DFT results

Compound, System, Functional, Remark, Activation energy E_a [eV], "Heat of reaction at the DFT energy level (ΔE), to adsorbed products [eV]", ΔE_rxn to the separated products [eV], Desorption energy E_des of the gas-phase product [eV]
"monoclinic HfO₂(001) (aminated, bridging NH₂: 3.8 nm⁻², bridging OH: 3.8 nm⁻²)", "reaction C6H6N* + H* → aniline at a full inhibitor layer of aniline (bound by aniline + NH2* → C6H6N* + NH3; 3.8 per nm²), in-plane cell area 1.06 nm²", rev-vdW-DF2//r²SCAN+rVV10, r2SCAN+rVV10 missed its lab check on layers' densities and losses; the slab has a lower form, 0.77, -0.06, 1.43, 1.48